Simulation summary

With r2SCAN+rVV10, we obtain for RbFeBr4 (rubidium iron bromide) (space group I41/a) a largest atomic moment of 3.79 μB, a magnetisation of 0.00 T and a lead of parallel spins over the best other order of -5 meV per magnetic atom.